the reaction CH3CH(CH3)OH* → CH3CH(CH3)O* + H* on Rh(111) precovered with 9.9 F per nm², 1.01 nm² cell by harmonic transition-state theory on optB88-vdW//rev-vdW-DF2 (remark: the same calculation in rev-vdW-DF2 missed its lab check on clean surfaces' barriers; may be too fast, as any rise to the separated fragments isn't counted) → log10 of the forward rate coefficient in s⁻¹ at 200 °C -3.2, log10 of the forward rate coefficient in s⁻¹ at 300 °C -0.2, log10 of the forward rate coefficient in s⁻¹ at 400 °C 2.0